- δ-ZnCl2(100) surface, reaction Zn* + 2 Cl* + 2 HNMe2(g) → Zn vacancy + Zn(NMe2)2(g) + 2 HCl(g) at a top Zn atom (originally bonded to 4 Cl), 1.82 nm^2 surface supercell: r2SCAN+rVV10 (remark: this method missed its lab check on which materials etch) overall reaction energy per removed atom 5.14 eV
- YF3 bulk phase in Pnma, etch reaction YF3(s) + 3 Hhfac(g) → Y(hfac)3(g) + 3 HF(g): r2SCAN+rVV10 overall reaction energy per removed atom 2.98 eV